We ran DFT-r2SCAN on K3Pt2O4(110) (Cmcm, no. 63) (2 K termination above KO2) and found that its direction-averaged surface stress (tensile positive) is 0.3 N/m. When Hf3IrCu2Al3(10-10) (P-62m, no. 189) (Hf termination above Cu) is calculated with DFT-r2SCAN, the direction-averaged surface stress (tensile positive) is 0.6 N/m. When the (001) surface of CaMnSi (P4/nmm) (ending in Ca over Si) is calculated with DFT-r2SCAN, the direction-averaged surface stress (tensile positive) is 1.0 N/m. We ran DFT-r2SCAN on the (001) surface of Sc5In2Te2 (Cmce) (ending in 2 Sc over In) and found that its direction-averaged surface stress (tensile positive) is 0.2 N/m. We ran DFT-r2SCAN on KHTeOF4(001) (P21, no. 4) (F termination above TeF) and found that its direction-averaged surface stress (tensile positive) is 0.3 N/m. We ran DFT-r2SCAN on the (10-1) surface of CaO2 (C2/c) (ending in O over Ca) and found that its direction-averaged surface stress (tensile positive) is 1.5 N/m. When AgTaS3(011) (Cmcm, no. 63) (a half-occupied layer of S termination above S) is calculated with DFT-r2SCAN, the direction-averaged surface stress (tensile positive) is 1.6 N/m. When Y5Ru2(001) (C2/c, no. 15) (Ru termination above Y) is calculated with DFT-r2SCAN, the direction-averaged surface stress (tensile positive) is 0.8 N/m. When MnPdSi(20-21) (P-62m, no. 189) (a half-occupied layer of Pd termination above MnSi, pattern: 1 of 2 that end so) is calculated with DFT-r2SCAN, the direction-averaged surface stress (tensile positive) is 1.7 N/m. When Mg3W2Al18(110) (Fd-3m, no. 227) (a half-occupied layer of Al termination above a half-occupied layer of MgW, 2 Al, 2 Al, a half-occupied layer of Al and Mg2WAl4) is calculated with DFT-r2SCAN, the direction-averaged surface stress (tensile positive) is 2.0 N/m. We ran DFT-r2SCAN on MnFe2B4(001) (Immm, no. 71) (Fe termination above B) and found that its direction-averaged surface stress (tensile positive) is 2.3 N/m. When scheelite-type strontium tungstate(101) (Sr termination above O) is calculated with DFT-r2SCAN, the direction-averaged surface stress (tensile positive) is 0.0 N/m.